When Ga-doped wurtzite CdS (P6₃mc) with 6.25% of the Cd sites replaced by Ga (1.2×10²¹ cm⁻³) (periodic dopant array, charge state q = 0, cell fixed to the undoped r2SCAN+rVV10 lattice, no SOC) is calculated with r2SCAN meta-GGA (remark: the same calculation in HSE06 missed its lab check; the Fermi level is uncertain), the Fermi level position with respect to the valence band edge (EF − Ev) is 2.746 eV and the absorption-edge blueshift is 1.313 eV.